Computed values

| formula | symmetry | system | functional | result |
|---|---|---|---|---|
| Zn$_2$AgCu$_3$Si$_2$Te$_8$ | C2, monoclinic | +1% biaxial strain in (010), no Poisson relaxation | ωB97X | computed minimum direct band gap 5.125 eV; median optical transition energy 9.043 eV |
| CuLu$_3$O$_6$ | P$\bar{1}$, triclinic | under uniaxial strain of -3% in the [010] direction | HSE06 hybrid DFT | computed minimum direct band gap 2.263 eV |
| SbS$_2$ | C2/m, monoclinic | - | M08-HX | computed minimum direct band gap 4.056 eV |
| Ti4PdPtNi2Si4 | Pm | on the lattice of Hf4PdPtNi2Si4 | TPSS | computed minimum direct band gap 0.641 eV |